First-principles data

| compound | symmetry | system | theory | remark | q_max (stable charge states) [e] |
|---|---|---|---|---|---|
| MgZnO2 | Pmc21 | Au on Zn's site, an ordered alloy | DD-RSH-CAM | a charge may not be stable; this method missed its lab check | 3 |